[r²SCAN+rVV10] H/Si(111) (H-capped everywhere but the reacting site), gain peak (mostly the symmetric P-H stretch of PH2 bonded to Si) in the infrared difference spectrum (after less before, reacting groups only, field normal to the surface, 20 cm-1 line width) of the step PH3(g) → PH2* + H* (at two neighbouring top atoms (bare Si and bare Si)), supercell cross-section 1.2 nm² (remark: not checked against measurements; the product may have lower forms): ΔI_IR gained per cell (equal-height single line) = 2.6 km/mol
[r²SCAN+rVV10] Ge(100)-(2×1), with one SH and one H on each dimer, and every SH on the same side of the row, gain peak (mostly the rock of CH3 bonded to N; the highest in wavenumber of 3 such) in the infrared difference spectrum (after less before, reacting groups only, field normal to the surface, 20 cm-1 line width) of the step S-H* + Hf(NMe2)4 → S-Hf(NMe2)3* + HNMe2, 1.3 nm² cell (remark: not checked against measurements; the product may have lower forms): ΔI_IR gained per cell (equal-height single line) = 15 km/mol
[r²SCAN+rVV10] a-SiO2 (4.1 OH/nm²), gain peak (mostly the Si-O stretch of O bonded to Hf and Si) in the infrared difference spectrum (after less before, reacting groups only, field normal to the surface, 20 cm-1 line width) of the step (O)2Hf(NEtMe)2* + H2O → (O)2Hf(NEtMe)(OH)* + HNEtMe (earlier: Hf(NEtMe)4 binds at O-H and loses NEtMe as HNEtMe, then the grafted group loses NEtMe as HNEtMe to another O-H), supercell cross-section 1.5 nm² (remark: not checked against measurements; one small patch, and a learned potential made the glass; the product may have lower forms): ΔI_IR gained per cell (equal-height single line) = 63 km/mol
[r²SCAN+rVV10] β-Si3N4(0001) (NH2: 6.0 nm⁻², NH: 6.0 nm⁻²), gain peak (mostly the symmetric N-H stretch of weakly hydrogen-bonded NH2 bonded to Si; the higher in wavenumber of 2 such) in the infrared difference spectrum (after less before, reacting groups only, field normal to the surface, 20 cm-1 line width) of the step N-H* + Mo(NtBu)2(NMe2)2 → N-Mo(NtBu)2(NMe2)* + HNMe2, supercell cross-section 1.5 nm² (remark: not checked against measurements; the product may have lower forms): ΔI_IR gained per cell (equal-height single line) = 12 km/mol
[r²SCAN+rVV10] bare Mo(110), gain peak (mostly the scissor of CH2 bonded to two Mo and N) in the infrared difference spectrum (after less before, reacting groups only, field normal to the surface, 20 cm-1 line width) of the step NMe2* → MeN=CH2* + H* (earlier: NMe2 is adsorbed alone), 1.1 nm² cell (remark: not checked against measurements; the product may have lower forms): ΔI_IR gained per cell (equal-height single line) = 2.0 km/mol
[r²SCAN+rVV10] Ir(111) covered by a quarter monolayer of fcc-hollow O in a (2×2) structure, gain peak (mostly the C-H stretch of CH2 bonded to two C; the higher in wavenumber of 2 such) in the infrared difference spectrum (after less before, reacting groups only, field normal to the surface, 20 cm-1 line width) of the step Ru(EtCp)2 → C14H17Ru* + H* (Ru(EtCp)2 dissociates at a C-H bond of an ethyl's CH3), supercell cross-section 1.0 nm² (remark: not checked against measurements; the product may have lower forms): ΔI_IR gained per cell (equal-height single line) = 6.2 km/mol